gas-phase ion-pair formation e⁻ + Zn(OH)(iPr-amd) → Zn(OH)⁻ + iPr-amd⁺ (rearranged) + e⁻, iPr-amd: N,N'-diisopropylacetamidinato | PBE0-D3(BJ)//ωB97X-D3(BJ) (remark: not checked against measurements) | thermochemical threshold at 0 K: 7.71 eV
dissociative electron attachment to gas-phase CoOCl yielding CoCl⁻ + O | B2GP-PLYP-D3(BJ)//ωB97X-D3(BJ) (remark: not checked against measurements) | thermochemical threshold at 0 K: 3.12 eV
electron-impact dissociative attachment of CuCl(C$_{2}$H$_{4}$) gas forming Cu(C$_{2}$H$_{4}$) and Cl⁻ | CCSD(T)//ωB97X-D3(BJ) (remark: not checked against measurements) | thermochemical threshold at 0 K: 1.75 eV
dissociative electron attachment to gas-phase SiHCl$_{2}$Br yielding SiHClBr⁻ + Cl | ωB97M-V//ωB97X-D3(BJ) (remark: not checked against measurements) | thermochemical threshold at 0 K: 2.19 eV